## orthorhombic CaTiO3 (Pnma), (121) surface
DFT (r2SCAN) results
semilocal ionisation energy: 6.80 eV
semilocal electron affinity: 3.98 eV